DFT results

Calculations on the reaction Ru(CH2CHCHCH2)(PhEt)* → Ru(PhEt)* + CH2CHCHCH2* on Ru(10-15) precovered with 5.9 O per nm² (1.69 nm² cell, PhEt: ethylbenzene) with harmonic transition-state theory on RPBE//rev-vdW-DF2 (remark: the layer rearranges into a higher form than its reference, and a lower one may exist; the search may have missed a lower arrangement of the layer; may be too fast, as any rise to the separated fragments isn't counted) yield a log10(k_f/s⁻¹) at 200 °C of 11.2, a log10(k_f/s⁻¹) at 300 °C of 11.5, a log10(k_f/s⁻¹) at 400 °C of 11.7 and a common logarithm of the reaction probability per surface collision from the gas phase at 300 °C, layer blocking not included of -6.0.
With harmonic transition-state theory on rev-vdW-DF2, we obtain for SiH4* → SiH3* + H* on Si-terminated tetragonal WSi2(112) with 14.5 preadsorbed Si atoms/nm² (periodic surface cell of 1.24 square nanometres) (remark: this method missed its lab check on clean surfaces' barriers; the surface itself rearranges; the layer rearranges into a lower form than its reference; an adsorbed state may be short-lived; the search may have missed a lower arrangement of the layer) a log10(k_f/s⁻¹) at 200 °C of 7.0, a log10(k_f/s⁻¹) at 300 °C of 7.7 and a log10(k_f/s⁻¹) at 400 °C of 8.2.